{"compound": "tantalum monochloride", "space_group": "P63/m, #176", "method": "r2SCAN+rVV10", "density ρ [g cm⁻³]": 7.86, "decomposition energy (negative if stable) [meV per atom]": 576, "cohesion energy [eV per atom]": 5.36, "DOS at EF [per eV per atom]": 0.16}
{"compound": "SrCaAg", "space_group": "Pnma, #62", "method": "r2SCAN", "density ρ [g cm⁻³]": 3.84, "decomposition energy (negative if stable) [meV per atom]": 8, "cohesion energy [eV per atom]": 2.46, "DOS at EF [per eV per atom]": 0.73}
{"compound": "MnPdHg8", "space_group": "I4/mmm, #139", "method": "r2SCAN", "density ρ [g cm⁻³]": 11.90, "cohesion energy [eV per atom]": 1.17, "DOS at EF [per eV per atom]": 0.34}
{"compound": "Sr2FeP2", "space_group": "Ibam, #72", "method": "r2SCAN", "density ρ [g cm⁻³]": 3.96, "cohesion energy [eV per atom]": 4.00}
{"compound": "FeRuSbO6", "space_group": "P42nm", "method": "r2SCAN+U", "density ρ [g cm⁻³]": 6.32, "decomposition energy (negative if stable) [meV per atom]": 12}
{"compound": "perovskite YRuO3", "method": "r2SCAN", "density ρ [g cm⁻³]": 6.91, "decomposition energy (negative if stable) [meV per atom]": 76, "cohesion energy [eV per atom]": 6.23}
{"compound": "KZn4TlSb4", "space_group": "Pmc21, #26", "method": "r2SCAN", "density ρ [g cm⁻³]": 6.07, "decomposition energy (negative if stable) [meV per atom]": 40, "cohesion energy [eV per atom]": 2.07, "DOS at EF [per eV per atom]": 0.34}
{"compound": "Sr2ZnN2", "space_group": "I4/mmm, #139", "method": "r2SCAN+rVV10", "density ρ [g cm⁻³]": 4.76, "decomposition energy (negative if stable) [meV per atom]": -149, "cohesion energy [eV per atom]": 3.80}
{"compound": "Rb4PtC16Cl6", "space_group": "Cm, #8", "method": "r2SCAN+rVV10", "density ρ [g cm⁻³]": 3.16, "decomposition energy (negative if stable) [meV per atom]": 38, "cohesion energy [eV per atom]": 5.94}
{"compound": "zirconium(IV) molybdate", "space_group": "P-3m1, #164", "method": "r2SCAN+U", "density ρ [g cm⁻³]": 3.69, "decomposition energy (negative if stable) [meV per atom]": 8, "experiment": "ZrMo2O8 (monoclinic, C2/c): density 4.771 g/cm³ (powder, X-ray density, X-ray diffraction)"}
{"compound": "Ca2P2Se6", "space_group": "P21/c, #14", "method": "r2SCAN+rVV10", "density ρ [g cm⁻³]": 4.14, "decomposition energy (negative if stable) [meV per atom]": -94, "cohesion energy [eV per atom]": 3.84}
{"compound": "lanthanum oxide iodide", "space_group": "P4/nmm, #129", "method": "rev-vdW-DF2", "density ρ [g cm⁻³]": 5.95, "decomposition energy (negative if stable) [meV per atom]": -170}
{"compound": "Cs2RbAlCl6", "space_group": "C2/m, #12", "system": "nonmagnetic calculation", "method": "r2SCAN+rVV10", "density ρ [g cm⁻³]": 3.19, "cohesion energy [eV per atom]": 3.60}
{"compound": "Li2BeF4", "space_group": "Fd-3m", "method": "PBEsol", "density ρ [g cm⁻³]": 2.82}
{"compound": "LiTi", "space_group": "Pm-3m, #221", "system": "nonmagnetic calculation", "method": "PBE", "density ρ [g cm⁻³]": 2.85, "cohesion energy [eV per atom]": 2.94, "DOS at EF [per eV per atom]": 1.49}
{"compound": "ThPdPtGe2", "space_group": "P4/nmm", "method": "PBE", "density ρ [g cm⁻³]": 11.66, "decomposition energy (negative if stable) [meV per atom]": -26, "cohesion energy [eV per atom]": 5.49, "DOS at EF [per eV per atom]": 0.42}
{"compound": "KMg2N2", "space_group": "C2/m", "method": "r2SCAN", "density ρ [g cm⁻³]": 2.50, "decomposition energy (negative if stable) [meV per atom]": 331, "cohesion energy [eV per atom]": 3.09, "DOS at EF [per eV per atom]": 0.08}
{"compound": "lanthanum gadolinium oxide", "space_group": "P21/c, #14", "method": "r2SCAN", "density ρ [g cm⁻³]": 7.46, "decomposition energy (negative if stable) [meV per atom]": 27, "cohesion energy [eV per atom]": 6.97}
{"compound": "Li2MnSiO4", "space_group": "Pc", "method": "r2SCAN+U", "density ρ [g cm⁻³]": 3.14, "decomposition energy (negative if stable) [meV per atom]": 7}
{"compound": "Mg2PtO4", "space_group": "Pbam, #55", "method": "r2SCAN", "density ρ [g cm⁻³]": 7.15, "cohesion energy [eV per atom]": 4.89}
{"compound": "technetium(III) bromide", "space_group": "Pmmn, #59", "method": "r2SCAN+rVV10", "density ρ [g cm⁻³]": 5.15}
{"compound": "potassium monoferrite", "space_group": "C222, #21", "method": "r2SCAN+U", "density ρ [g cm⁻³]": 3.06, "decomposition energy (negative if stable) [meV per atom]": 112}
{"compound": "Mn2MoO4", "space_group": "C2/c", "method": "r2SCAN+U+rVV10", "density ρ [g cm⁻³]": 5.29, "decomposition energy (negative if stable) [meV per atom]": 18}
{"compound": "CaLuPd6Ge", "space_group": "P21/m", "method": "PBEsol", "density ρ [g cm⁻³]": 9.94, "DOS at EF [per eV per atom]": 0.27}
{"compound": "K2PdAs2", "space_group": "Cmcm, #63", "method": "PBE", "density ρ [g cm⁻³]": 3.81, "decomposition energy (negative if stable) [meV per atom]": -98, "cohesion energy [eV per atom]": 2.80}
{"compound": "HgTi4TaF4", "space_group": "Cm", "method": "r2SCAN+rVV10", "density ρ [g cm⁻³]": 7.23, "cohesion energy [eV per atom]": 5.18, "DOS at EF [per eV per atom]": 0.345}
{"compound": "Mn3SnH", "space_group": "Pm-3m, #221", "method": "r2SCAN", "density ρ [g cm⁻³]": 7.28, "decomposition energy (negative if stable) [meV per atom]": -46, "cohesion energy [eV per atom]": 3.16, "DOS at EF [per eV per atom]": 0.30}
{"compound": "GdTi3Te6", "space_group": "R-3, #148", "method": "r2SCAN", "density ρ [g cm⁻³]": 6.18, "decomposition energy (negative if stable) [meV per atom]": 54, "cohesion energy [eV per atom]": 4.17, "DOS at EF [per eV per atom]": 0.35}
{"compound": "FeTlAs", "space_group": "P4/nmm, #129", "method": "r2SCAN+rVV10", "density ρ [g cm⁻³]": 8.47, "decomposition energy (negative if stable) [meV per atom]": 26, "cohesion energy [eV per atom]": 3.51, "DOS at EF [per eV per atom]": 0.08}
{"compound": "PtZn3Al", "space_group": "P213, #198", "method": "r2SCAN+rVV10", "density ρ [g cm⁻³]": 9.62, "decomposition energy (negative if stable) [meV per atom]": 71, "cohesion energy [eV per atom]": 3.39, "DOS at EF [per eV per atom]": 0.17}
{"compound": "Mg7Pd", "space_group": "Im-3m, #229", "method": "r2SCAN", "density ρ [g cm⁻³]": 2.87, "decomposition energy (negative if stable) [meV per atom]": 85, "cohesion energy [eV per atom]": 2.14, "DOS at EF [per eV per atom]": 0.27}
{"compound": "CsCuSe3", "space_group": "P-1, #2", "method": "r2SCAN", "density ρ [g cm⁻³]": 4.77, "cohesion energy [eV per atom]": 2.97}